{"formula": "VMo4", "sg": "C2/m", "case": "(001) surface, 10.7 Å film", "xc": "PET-MAD-S 1.6 (machine-learned potential)", "E_surf [J/m²]": 3.36}
{"formula": "Pd1 Pt1 Se3 Te1", "sg": "Pc", "case": "(0 1 0) surface, 12.0 Å thick", "xc": "PBEsol", "E_surf [J/m²]": 0.68}
{"formula": "TlPO3", "sg": "P21/c", "case": "(001) surface, 18.1 Å film", "xc": "r2SCAN+rVV10", "remark": "doubtful: it includes the strain energy of another functional's geometry", "E_surf [J/m²]": 0.27}
{"formula": "Au1 Pd1 Sc2", "sg": "P4/mmm", "case": "(1 1 0) surface, 7.0 Å thick", "xc": "HISS", "remark": "doubtful: it includes the strain energy of another functional's geometry", "E_surf [J/m²]": 1.24}
{"formula": "Al2 Sr1", "sg": "P6/mmm", "case": "(11-20) surface, 9.3 Å thick", "xc": "LDA", "remark": "doubtful: it includes the strain energy of another functional's geometry", "E_surf [J/m²]": 1.13}
{"formula": "Ir2 Ti2 Y1", "sg": "I4/mmm", "case": "(1 0 0) surface, 6.3 Å thick", "xc": "LDA", "remark": "doubtful: it includes the strain energy of another functional's geometry", "E_surf [J/m²]": 2.03}
{"formula": "Ag1 Al2 Cu2", "sg": "P4/mbm", "case": "(1 0 1) surface, 10.3 Å thick", "xc": "HISS", "remark": "doubtful: it includes the strain energy of another functional's geometry", "E_surf [J/m²]": 1.21}
{"formula": "Ce1 O6 Ti2", "sg": "P-31m", "case": "(11-20) surface, 10.1 Å thick", "xc": "MACE-MPA-0 (machine-learned potential)", "E_surf [J/m²]": 0.77}
{"formula": "Fe4 Mn1 Ni5", "sg": "P4/m", "case": "(1 1 0) surface, 11.7 Å thick", "xc": "r2SCAN", "E_surf [J/m²]": 2.62}
{"formula": "Al1 Co5", "sg": "P-62m", "case": "(10-10) surface, 3.7 Å thick", "xc": "HSE06", "remark": "doubtful: it includes the strain energy of another functional's geometry", "E_surf [J/m²]": 1.76}
{"formula": "Ni1 Pt2", "sg": "I41/amd", "case": "(0 0 1) surface, 17.1 Å thick", "xc": "r2SCAN", "E_surf [J/m²]": 2.40}
{"formula": "yttrium niobate (YNbO4)", "sg": "P2/c", "case": "(0 1 0) surface, 10.8 Å thick", "xc": "BLYP", "remark": "doubtful: it includes the strain energy of another functional's geometry", "E_surf [J/m²]": 1.06}
{"formula": "cesium tetrachloroaluminate (CsAlCl4)", "sg": "Pnma", "case": "(1 0 0) surface, 5.8 Å thick", "xc": "r2SCAN+rVV10", "E_surf [J/m²]": 0.14}
{"formula": "Ba1 Li2 Sb2 Sr1", "sg": "P-3m1", "case": "(11-20) surface, 12.1 Å thick", "xc": "r2SCAN+D3(BJ)-ATM", "E_surf [J/m²]": 0.74}
{"formula": "Cd1 S3 Te2 Zn4", "sg": "Imm2", "case": "(0 1 0) surface, 8.1 Å thick", "xc": "MACE-MPA-0+D3(BJ) (machine-learned potential)", "E_surf [J/m²]": 0.46}
{"formula": "In2AuCoSb2", "sg": "R-3m", "case": "(11-20) surface, 6.7 Å film", "xc": "HSE06", "remark": "doubtful: it includes the strain energy of another functional's geometry", "E_surf [J/m²]": 0.68}
{"formula": "copper(II) tantalate (CuTa2O6)", "sg": "P-1", "case": "(1 0 0) surface, 3.6 Å thick", "xc": "PBEsol", "remark": "not the ground state", "E_surf [J/m²]": 0.69}
{"formula": "N3 Ta1 Zn2", "sg": "Cmc21", "case": "(1 0 0) surface, 14.6 Å thick", "xc": "PBEsol", "E_surf [J/m²]": 1.06}
{"formula": "N1 Sc3 Zn1", "sg": "Cmcm", "case": "(1 1 0) surface, 9.4 Å thick", "xc": "HISS", "remark": "doubtful: it includes the strain energy of another functional's geometry", "E_surf [J/m²]": 1.46}
{"formula": "Ni1 Pd1 Sn2", "sg": "P-3m1", "case": "(10-10) surface, 10.4 Å thick", "xc": "r2SCAN", "E_surf [J/m²]": 1.09}
{"formula": "N3 Y4", "sg": "I4/mmm", "case": "(1 0 0) surface, 7.3 Å thick", "xc": "HSEsol", "remark": "doubtful: it includes the strain energy of another functional's geometry", "E_surf [J/m²]": 1.14}
{"formula": "Co1 Fe1 Ni2", "sg": "P-3m1", "case": "(11-20) surface, 3.7 Å thick", "xc": "r2SCAN", "E_surf [J/m²]": 2.43}
{"formula": "Fe3 Pt4 Ti2", "sg": "C2/m", "case": "(0 0 1) surface, 7.7 Å thick", "xc": "PBEsol", "E_surf [J/m²]": 2.61}
{"formula": "BaInTaO5", "sg": "C2/c", "case": "(110) surface, 11.0 Å film", "xc": "r2SCAN+D3(BJ)-ATM", "E_surf [J/m²]": 0.92}